First-principles data

ordered Cs1.5K0.5O3 (space group R-3c, rhombohedral)
functional: r2SCAN
magnetic moment: 0.20 Bohr magnetons per atom

MoV8Hf3 (space group R3m, rhombohedral)
functional: r2SCAN
magnetic moment: 0.28 Bohr magnetons per atom

Sr2Np2O7 (space group P21/m)
functional: r2SCAN+U
magnetic moment: 0.00 Bohr magnetons per atom

Ca2Fe22O33 (space group P1)
functional: r2SCAN+U
magnetic moment: 0.49 Bohr magnetons per atom

InRuCoSc (space group F-43m, cubic)
functional: r2SCAN
magnetic moment: 0.00 Bohr magnetons per atom

Pu3BiK4Se8 (space group R-3m, rhombohedral)
functional: r2SCAN+rVV10
magnetic moment: 0.94 Bohr magnetons per atom

V5Pb2O12 (space group P2/c, monoclinic)
functional: r2SCAN+U
magnetic moment: 0.00 Bohr magnetons per atom

RhRb2F6 (space group P-3m1, trigonal)
functional: r2SCAN
magnetic moment: 0.00 Bohr magnetons per atom

FeLi3Cs2O4 (space group Ibam, orthorhombic)
functional: r2SCAN+U
magnetic moment: 0.00 Bohr magnetons per atom

CoP2F12 (space group P-1, triclinic)
functional: r2SCAN+U+rVV10
magnetic moment: 0.00 Bohr magnetons per atom

Zn5Ni2CoMg2 (space group P4/mbm, tetragonal)
functional: r2SCAN
magnetic moment: 0.00 Bohr magnetons per atom

Pd6NiCo2 (space group Fmmm, orthorhombic)
functional: r2SCAN
magnetic moment: 0.78 Bohr magnetons per atom